Formula, Case, Theory, Remark, "Change in ionisation energy from the bare film (from the bulk band edge, mean of both faces) [eV]"
Pca2_1 Hf0.5Zr0.5O2 (011) slab in vacuum (8 cation layers), "polar axis c, Hf and Zr in alternate planes, with 2 H2O taken up on each face per 37 Å² cell", r2SCAN+rVV10, not checked against measurements; the bare film is only metastable; it may have no barrier to the lower form; sensitive to the arrangement of H; only metastable, -0.38
free-standing (111) slab of nonpolar orthorhombic (Pbcn) ZrO2 with 5 cation layers, "indexed on a 5.0 × 5.6 × 5.2 Å cell, with 1 HF taken up on each face per 48 Å² cell", one-shot HSE06 on r2SCAN+rVV10 orbitals and geometries, not checked against measurements; the Pbcn crystal isn't quite a minimum; the bare film is only metastable; it may have no barrier to the lower form; sensitive to the arrangement of H; only metastable, 0.05